{"compound": "Tl5Te3", "space_group": "I4/mcm", "system": "substitutional sulfur impurity at the tellurium site (10-fold site), 1 of 12 replaced", "method": "r2SCAN meta-GGA", "lattice parameter a [Å]": 9.081, "unit-cell edge length c [Å]": 12.79, "mean distance between the dopant and its 10 nearest neighbours [Å]": 3.470, "volume change per atom [%]": 0.007}
{"compound": "MoTaN", "space_group": "P4/nmm", "system": "substitutional selenium impurity at the nitrogen site, with 6.25% selenium", "method": "r2SCAN meta-GGA", "lattice parameter a [Å]": 3.106, "unit-cell edge length c [Å]": 7.877, "mean distance between the dopant and its 6 nearest neighbours [Å]": 2.448, "volume change per atom [%]": 2.713}
{"compound": "Zr2B", "space_group": "R-3m", "method": "r2SCAN meta-GGA", "lattice parameter a [Å]": 3.204, "unit-cell edge length c [Å]": 34.48}
{"compound": "Rb3K2CuSb2", "space_group": "R-3m", "system": "Ra substituting for Rb (next to 3 Cu, 4 K, 4 Rb and 3 Sb), 1 in 12", "method": "r2SCAN meta-GGA", "lattice parameter a [Å]": 6.078, "unit-cell edge length c [Å]": 28.63, "mean distance between the dopant and its 14 nearest neighbours [Å]": 3.961, "volume change per atom [%]": 1.075}